Calculated properties

Crystal  Space group  Theory  Enthalpy of mixing ΔH_mix from the P21/m end members Ca2ZnNSb and Ba2ZnNSb [meV/atom]
Ba1 Ca3 N2 Sb2 Zn2  Pm, No. 6  DFT-HSE06  9.815